Computed values

The reaction [C2H3O2]* + Ru(dmbd)(CO)3 → [C2H3O2]Ru(dmbd)(CO)2* + CO (Ru(dmbd)(CO)3 = tricarbonyl(2,3-dimethylbutadiene)ruthenium) at a full inhibitor layer of acetic acid (bound by AcOH → C2H3O2* + ½ H2; 6.7 per nm²), less one molecule per cell, on bare Cu(111) surface (slab cell with a surface area of 1.48 nm²) was studied in r²SCAN+rVV10 (remark: an unconfirmed saddle), where its atoms-in-molecules (AIM) charge of the reacting O atom at the transition state equals -1.25 e, its atoms-in-molecules (AIM) charge of the reacting Ru atom at the transition state equals 0.90 e and its atoms-in-molecules (AIM) charge of the reacting C atom at the transition state equals 1.08 e.
The reaction O-H* + MoO2Br2 → O-MoO2Br* + HBr at a full inhibitor layer of bis(dimethylamino)dimethylsilane (bound by SiMe2(NMe2)2 + H* → SiC4H12N* + C2H7N; 2.1 per nm²), less one molecule per cell, on non-crystalline SiO2 with 4.1 surface OH groups per square nanometer (slab cell with a surface area of 1.45 nm²) was studied in r²SCAN+rVV10 (remark: an unconfirmed saddle; one patch of a glass that a learned potential made; the reference layer relaxed to a lower form; the slab has a lower form), where its atoms-in-molecules (AIM) charge of the reacting O atom at the transition state equals -1.44 e, its atoms-in-molecules (AIM) charge of the reacting H atom at the transition state equals 0.36 e, its atoms-in-molecules (AIM) charge of the reacting Mo atom at the transition state equals 2.52 e and its atoms-in-molecules (AIM) charge of the reacting Br atom at the transition state equals -0.41 e.
Within r²SCAN+rVV10, the etch step *HfF5 + HCl(g) → *HfF5-Cl + H (on 1 F) (HCl splitting its H-Cl bond) on fluorine-terminated m-HfO2(-111) with a F surface density of 18.3 nm⁻² (A = 1.31 nm² per surface cell) (remark: the surface is metastable, as it has a lower form) is found to have an atomic charge of the reacting O atom at the transition state from Bader analysis of -1.32 e, an atomic charge of the reacting Hf atom at the transition state from Bader analysis of 2.81 e, an atomic charge of the reacting Cl atom at the transition state from Bader analysis of -0.47 e and an atomic charge of the reacting H atom at the transition state from Bader analysis of 0.51 e.
Within r²SCAN+rVV10, the etch step *Al + *OH + HF(g) + NH3(g) → *Al-F + H2O(g) + NH3(g) (HF turning OH into H2O, with NH3 as the proton's relay) on AlN(0001) face with θ_OH = 3/4 and θ_H2O = 1/4 on the topmost Al sites (1.00 nm² slab model) (remark: other bonds change too; the polar slab has an unscreened field; the saddle covers only a later part of the step; the surface is metastable, as it has a lower form; charges from the smooth valence density) is found to have a Bader effective charge of the reacting O atom at the reaction's saddle point of -1.46 e, a Bader effective charge of the reacting F atom at the reaction's saddle point of -0.82 e and a Bader effective charge of the reacting N atom at the reaction's saddle point of -1.28 e.